Computed values

Calculations on the (211) surface of TbBi [Pm-3m] with r2SCAN+rVV10 yield an electron work function of 3.6 eV.
With DFT-r2SCAN, we obtain for V₁₂CrSi₃(122) [#47] an electron work function of 4.0 eV.
With DFT-r2SCAN, we obtain for Hf₅Te₄(120) [#87] an electron work function of 3.4 eV.
Calculations on Na₃Pt₇B₂(101̄4) [#166] with DFT-r2SCAN yield an electron work function of 4.0 eV.
Calculations on epsilon-Fe₃Ge(213̄0) with DFT-r2SCAN yield an electron work function of 4.3 eV.
Calculations on rock salt tin arsenide(210) [#225] with DFT-r2SCAN yield an electron work function of 4.5 eV.
Calculations on Ho₂S(201) [#62] with DFT-r2SCAN yield an electron work function of 3.3 eV.
With DFT-r2SCAN, we obtain for CoGa₂Al₆(101̄0) [#189] (nonmagnetic calculation) an electron work function of 4.3 eV.
With DFT-r2SCAN, we obtain for NbMo₄(510) [#12] an electron work function of 4.5 eV.
In the lab, CrSi (P213) shows a work function of 3.47 eV (298 K). With DFT-PBEsol, we obtain for B20 chromium monosilicide(201) (nonmagnetic calculation) an electron work function of 4.7 eV.
With DFT-r2SCAN, we obtain for Zr₃In(101̄0) [#194] an electron work function of 3.9 eV.
With DFT-r2SCAN, we obtain for D022 titanium trialuminide(110) [#139] an electron work function of 4.2 eV.
With r2SCAN+rVV10, we obtain for BaTh₃As₄(011̄8) [#166] an electron work function of 3.0 eV.
Calculations on Pd₈In₂Sb(001) [#123] with DFT-r2SCAN yield an electron work function of 4.9 eV.
With r2SCAN+rVV10, we obtain for BiSb₂Te₃(0001) [#164] an electron work function of 4.5 eV.
With DFT-r2SCAN, we obtain for ScHfSn(112̄0) [#194] an electron work function of 3.9 eV.